Calculated properties

When an 8-layer stack of H-MoTe2 in AbA BcB CaC AbA BcB CaC AbA BcB stacking (site letters run upward through the stack, cations lowercase and anions uppercase) is calculated with optB86b-vdW (remark: not checked against measurements), the valence band maximum relative to the vacuum above is -5.033 eV and the conduction band minimum relative to the vacuum above is -4.421 eV.
When two-layer HfS2 with antiparallel alignment and atomic planes ordered AbC AcB from bottom to top (site letters run upward through the stack, cations lowercase and anions uppercase) is calculated with r²SCAN+rVV10 (remark: not checked against measurements), the valence band maximum relative to the vacuum above (at Γ) is -6.680 eV, the share of the valence band maximum on layer 1 from the bottom is 69 %, the share of the valence band maximum on layer 2 from the bottom is 31 %, the conduction band minimum relative to the vacuum above (at M) is -5.119 eV, the share of the conduction band minimum on layer 1 from the bottom is 14 % and the share of the conduction band minimum on layer 2 from the bottom is 86 %.
When an α-In2Se3/α-In2Se3 bilayer (top layer fourfold side down, bottom layer fourfold side up, stacking AcBbA BcCaB) (site letters run upward through the stack, cations lowercase and anions uppercase) is calculated with rev-vdW-DF2 (remark: not checked against measurements; a layer's own planes slip at some shifts, so it may keep its form only by symmetry), the valence band maximum relative to the vacuum above is -6.474 eV and the conduction band minimum relative to the vacuum above is -6.019 eV.
We ran LDA on an anti-aligned SnS2-on-HfS2 bilayer in the AbC BaC registry (stacking sequence read from the bottom up, capital letters denote anions, lattice-matched by strain) (remark: not checked against measurements) and found that its valence band maximum relative to the vacuum above is -6.520 eV and its conduction band minimum relative to the vacuum above is -5.574 eV.
We ran r²SCAN+rVV10 on a parallel bilayer of SnSe2 on ZrSe2 in AbC AbC stacking (sites lettered from the bottom, anions in capitals, strained to a common lattice) (remark: not checked against measurements) and found that its valence band maximum relative to the vacuum above (at Γ) is -6.049 eV, its share of the valence band maximum on layer 1 from the bottom is 98 %, its share of the valence band maximum on layer 2 from the bottom is 2 %, its conduction band minimum relative to the vacuum above (at M) is -5.306 eV, its share of the conduction band minimum on layer 1 from the bottom is 50 % and its share of the conduction band minimum on layer 2 from the bottom is 50 %.
We ran HSE06 on r²SCAN+rVV10 geometries on a vertical heterostructure of one PtS2 monolayer on one polar α-In2Se3-type Ga2S3 monolayer (1×1 on 1×1 supercell, polar layer strained to match, polarization pointing away from PtS2, which sits on the sixfold-coordinated side) (remark: not checked against measurements) and found that its valence band maximum relative to the vacuum above (at 0.27 of the way from Γ to K) is -6.922 eV, its share of the valence band maximum on layer 1 from the bottom is 14 %, its share of the valence band maximum on layer 2 from the bottom is 86 %, its conduction band minimum relative to the vacuum above (at M) is -4.817 eV, its share of the conduction band minimum on layer 1 from the bottom is 97 % and its share of the conduction band minimum on layer 2 from the bottom is 3 %.
We ran HSE06 on r²SCAN+rVV10 geometries on a vertical heterostructure of one ZrSe2 monolayer on one polar α-In2Se3-type In2S3 monolayer (1×1 on 1×1, polar layer lattice-matched by strain and polarized toward ZrSe2, contact on its tetrahedral side) (remark: not checked against measurements) and found that its valence band maximum relative to the vacuum above (at 0.12 of the way from Γ to M) is -5.913 eV, its share of the valence band maximum on layer 1 from the bottom is 100 %, its share of the valence band maximum on layer 2 from the bottom is 0.00 %, its conduction band minimum relative to the vacuum above (at M) is -5.013 eV, its share of the conduction band minimum on layer 1 from the bottom is 1 % and its share of the conduction band minimum on layer 2 from the bottom is 99 %.
We ran HSE06 on r²SCAN+rVV10 geometries on monolayer H-MoTe2 on a polar monolayer of α-In2Se3-type Ga2S3 (1×1 on 1×1 cells, the polar layer strained to fit, the polar layer's dipole away from H-MoTe2, which lies on its sixfold side) (remark: not checked against measurements) and found that its valence band maximum relative to the vacuum above (at K) is -5.218 eV, its share of the valence band maximum on layer 1 from the bottom is 0.00 %, its share of the valence band maximum on layer 2 from the bottom is 100 %, its conduction band minimum relative to the vacuum above (at M) is -4.614 eV, its share of the conduction band minimum on layer 1 from the bottom is 96 % and its share of the conduction band minimum on layer 2 from the bottom is 4 %.
When an antiparallel bilayer of H-WTe2 on H-MoTe2 in AbA BaB stacking (stacking sequence read from the bottom up, capital letters denote anions, lattice-matched by strain) is calculated with HSE06 on r²SCAN+rVV10 geometries (remark: not checked against measurements), the valence band maximum relative to the vacuum above (at K) is -4.992 eV, the share of the valence band maximum on layer 1 from the bottom is 9 %, the share of the valence band maximum on layer 2 from the bottom is 91 %, the conduction band minimum relative to the vacuum above (at K) is -3.669 eV, the share of the conduction band minimum on layer 1 from the bottom is 100 % and the share of the conduction band minimum on layer 2 from the bottom is 0.00 %.
When the SnSe2 (top)/GaSe (bottom) bilayer with antiparallel orientation and AbbA BaC stacking (stacking sequence read from the bottom up, capital letters denote anions, lattice-matched by strain) is calculated with optB86b-vdW (remark: not checked against measurements), the valence band maximum relative to the vacuum above is -5.882 eV and the conduction band minimum relative to the vacuum above is -5.399 eV.
When a 4-layer stack of BN in Ab Ca Ac Cb stacking (site letters run upward through the stack, cations lowercase and anions uppercase) is calculated with LDA (remark: not checked against measurements), the valence band maximum relative to the vacuum above is -5.999 eV and the conduction band minimum relative to the vacuum above is -1.819 eV.
When an α-In2Se3-structured In2S3 single layer (biaxial strain of -1%, optimized from a polar starting geometry, lower metal four-coordinate and upper metal six-coordinate) is calculated with r²SCAN (remark: not checked against measurements; another form is lower than the polar one), the valence band maximum relative to the vacuum above is -7.365 eV and the conduction band minimum relative to the vacuum above is -5.711 eV.
When an antiparallel bilayer of InSe in AbbA CbbC stacking (site letters run upward through the stack, cations lowercase and anions uppercase) is calculated with rev-vdW-DF2 with spin-orbit coupling (remark: not checked against measurements), the valence band maximum relative to the vacuum above (at 0.19 of the way from Γ to K) is -5.790 eV, the share of the valence band maximum on layer 1 from the bottom is 50 %, the share of the valence band maximum on layer 2 from the bottom is 50 %, the conduction band minimum relative to the vacuum above (at Γ) is -4.888 eV, the share of the conduction band minimum on layer 1 from the bottom is 50 % and the share of the conduction band minimum on layer 2 from the bottom is 50 %.
When a vertical heterostructure of one WS2 monolayer on one polar α-In2Se3-type Al2Se3 monolayer (commensurate 2×2/√3×√3 heterobilayer, twist angle 30°, strain applied to the polar layer, whose dipole points at WS2 on its 4-fold coordinated face) is calculated with rev-vdW-DF2 (remark: not checked against measurements), the valence band maximum relative to the vacuum above is -4.671 eV and the conduction band minimum relative to the vacuum above is -4.052 eV.
When a 5-layer stack of WSe2 in AbA CaC BcB AbA BaB stacking (site letters run upward through the stack, cations lowercase and anions uppercase) is calculated with optB86b-vdW (remark: not checked against measurements), the valence band maximum relative to the vacuum above is -4.976 eV and the conduction band minimum relative to the vacuum above is -3.936 eV.
When two-layer PtS2 with antiparallel alignment and atomic planes ordered AbC AcB from bottom to top (at 1 GPa vertical pressure, sites listed from the bottom up, capitals for anions) is calculated with HSE06 on r²SCAN+rVV10 geometries (remark: not checked against measurements), the valence band maximum relative to the vacuum above (at 0.23 of the way from Γ to K) is -6.320 eV, the share of the valence band maximum on layer 1 from the bottom is 54 %, the share of the valence band maximum on layer 2 from the bottom is 46 %, the conduction band minimum relative to the vacuum above (at 0.50 of the way from Γ to M) is -4.480 eV, the share of the conduction band minimum on layer 1 from the bottom is 41 % and the share of the conduction band minimum on layer 2 from the bottom is 59 %.
When a bilayer heterostructure of H-WSTe atop WSe2 (stacking sequence AbA CaC, Te-W-S with Te at the interface) (stacking sequence read from the bottom up, capital letters denote anions, lattice-matched by strain) is calculated with optB86b-vdW (remark: not checked against measurements), the valence band maximum relative to the vacuum above is -5.958 eV and the conduction band minimum relative to the vacuum above is -5.028 eV.
We ran optB86b-vdW on a bilayer of GaSe-type In2SSe (Se-In-In-S from the bottom) on InSe in AbbA BaaB stacking (stacking sequence read from the bottom up, capital letters denote anions, lattice-matched by strain) (remark: not checked against measurements) and found that its valence band maximum relative to the vacuum above is -6.119 eV and its conduction band minimum relative to the vacuum above is -5.021 eV.
We ran HSE06 on r²SCAN+rVV10 geometries on an 8-layer MoS2 nanosheet with atomic planes ordered AbA BcB CaC AbA BcB CaC AbA BcB from bottom to top (site letters run upward through the stack, cations lowercase and anions uppercase) (remark: not checked against measurements) and found that its valence band maximum relative to the vacuum above (at Γ) is -5.828 eV, its share of the valence band maximum on layer 1 from the bottom is 0.00 %, its share of the valence band maximum on layer 2 from the bottom is 0.00 %, its share of the valence band maximum on layer 3 from the bottom is 0.00 %, its share of the valence band maximum on layer 4 from the bottom is 2 % and its share of the valence band maximum on layer 5 from the bottom is 12 %.
We ran rev-vdW-DF2 on a vertical stack of GaSe-type monolayer GaTe (top) and polar monolayer α-In2Se3 (bottom) (1×1 on 1×1 cells, the polar layer strained to fit, the polar layer's dipole away from GaSe-type GaTe, which lies on its sixfold side) (remark: not checked against measurements) and found that its valence band maximum relative to the vacuum above is -5.311 eV and its conduction band minimum relative to the vacuum above is -5.149 eV.
When a vertical heterostructure of one HfSe2 monolayer on one polar α-In2Se3-type In2S3 monolayer (1×1 on 1×1 supercell, polar layer strained to match, polarization pointing away from HfSe2, which sits on the sixfold-coordinated side) is calculated with rev-vdW-DF2 (remark: not checked against measurements; rough, as the gap is nearly or fully closed), the valence band maximum relative to the vacuum above is -5.673 eV and the conduction band minimum relative to the vacuum above is -5.620 eV.
We ran r²SCAN+rVV10 on an SnS-type monolayer of SnSe (at +1% biaxial strain, relaxed from a polar start) (remark: not checked against measurements) and found that its valence band maximum relative to the vacuum above (at 0.78 of the way from Γ to X) is -4.748 eV and its conduction band minimum relative to the vacuum above (at 0.80 of the way from Γ to Y) is -3.250 eV.
We ran rev-vdW-DF2 with spin-orbit coupling on two-layer SnS2 with antiparallel alignment and atomic planes ordered AbC AcB from bottom to top (at 4 GPa vertical pressure, sites listed from the bottom up, capitals for anions) (remark: not checked against measurements) and found that its valence band maximum relative to the vacuum above (at 0.41 of the way from Γ to K) is -6.660 eV, its share of the valence band maximum on layer 1 from the bottom is 51 %, its share of the valence band maximum on layer 2 from the bottom is 49 %, its conduction band minimum relative to the vacuum above (at M) is -5.496 eV, its share of the conduction band minimum on layer 1 from the bottom is 27 % and its share of the conduction band minimum on layer 2 from the bottom is 73 %.
We ran HSE06 on r²SCAN+rVV10 geometries on NbOI2-structured monolayer NbOCl2 (polar input structure, geometry optimized) (remark: not checked against measurements) and found that its valence band maximum relative to the vacuum above (at 0.67 of the way from X to S) is -6.780 eV and its conduction band minimum relative to the vacuum above (at Y) is -4.908 eV.